r2SCAN meta-GGA run on BaSr4Au2O8 (space group I4/mmm) finished: quadrupole coupling size (Sr) = 49.8 MHz, highest NQR line (Sr) = 8.30 MHz, field gradient Vzz (O) = 13.3 ×10²¹ V/m², field gradient's asymmetry (O) = 0.07, quadrupole coupling size (O) = 8.23 MHz, highest NQR line (O) = 2.47 MHz
r2SCAN meta-GGA run on K2Ag2GeS4 (space group Fddd) finished: quadrupole coupling size (S) = 21.6 MHz, highest NQR line (S) = 11.8 MHz
r2SCAN meta-GGA run on Ga3Cu2Eu (space group P6/mmm) finished: quadrupole coupling size (Cu) = 3.03 MHz, highest NQR line (Cu) = 1.52 MHz, field gradient Vzz (Ga) = -4.51 ×10²¹ V/m², field gradient's asymmetry (Ga) = 0.46, quadrupole coupling size (Ga) = 18.7 MHz, highest NQR line (Ga) = 9.65 MHz
r2SCAN+rVV10 run on C26H32Cl2N4NiO2 (space group P-1) finished: quadrupole coupling size (O) = 8.08 MHz, highest NQR line (O) = 2.25 MHz, field gradient Vzz (Cl) = 5.77 ×10²¹ V/m², field gradient's asymmetry (Cl) = 0.52, quadrupole coupling size (Cl) = 11.4 MHz, highest NQR line (Cl) = 5.96 MHz
r2SCAN+rVV10 run on Pb2RaBr6 (space group P-31m) finished: quadrupole coupling size (Br) = 91.4 MHz, highest NQR line (Br) = 45.9 MHz
r2SCAN meta-GGA run on GaLa2Si2 (space group Immm) finished: quadrupole coupling size (Ga) = 34.8 MHz, highest NQR line (Ga) = 17.4 MHz, field gradient Vzz (Si) = -3.68 ×10²¹ V/m², field gradient's asymmetry (Si) = 0.66
r2SCAN meta-GGA run on Ni2ZrScSb2 (space group I-42d) finished: quadrupole coupling size (Zr) = 0.772 MHz, highest NQR line (Zr) = 0.232 MHz, field gradient Vzz (Ni) = 1.01 ×10²¹ V/m², field gradient's asymmetry (Ni) = 0.98, quadrupole coupling size (Ni) = 3.95 MHz, highest NQR line (Ni) = 2.27 MHz
r2SCAN+rVV10 run on USc2Na2Se6 (space group C2/m) finished: quadrupole coupling size (Sc) = 1.45 MHz, highest NQR line (Sc) = 0.306 MHz
r2SCAN meta-GGA run on NiBaAs2 (space group Cmcm) finished: quadrupole coupling size (Ni) = 6.51 MHz, highest NQR line (Ni) = 3.34 MHz
r2SCAN meta-GGA run on GaNi3B (space group P6_3/mmc) finished: quadrupole coupling size (Ga) = 45.3 MHz, highest NQR line (Ga) = 22.7 MHz, field gradient Vzz (B) = 0.79 ×10²¹ V/m², field gradient's asymmetry (B) = 0.00, quadrupole coupling size (B) = 0.777 MHz, highest NQR line (B) = 0.388 MHz
r2SCAN+rVV10 run on ZrCl3 (space group P6_3/mcm) finished: quadrupole coupling size (Cl) = 8.24 MHz, highest NQR line (Cl) = 4.24 MHz
r2SCAN+rVV10 run on HfLi2Cs2Se4 (space group C222) finished: quadrupole coupling size (Hf) = 306 MHz, highest NQR line (Hf) = 65.5 MHz, field gradient Vzz (Se) = 3.80 ×10²¹ V/m², field gradient's asymmetry (Se) = 0.80
r2SCAN meta-GGA run on PdUSb (space group P6_3/mmc) finished: quadrupole coupling size (Sb) = 123 MHz, highest NQR line (Sb) = 36.9 MHz
r2SCAN+rVV10 run on SrEuAg2Sb2 (space group P-3m1) finished: quadrupole coupling size (Sb) = 178 MHz, highest NQR line (Sb) = 53.3 MHz
r2SCAN meta-GGA run on CuC2N8·H2O (space group C2/c) finished: quadrupole coupling size (H) = 0.271 MHz, highest NQR line (H) = 0.210 MHz
r2SCAN+rVV10 run on BiCa (space group P4/mmm) finished: quadrupole coupling size (Bi) = 554 MHz, highest NQR line (Bi) = 92.3 MHz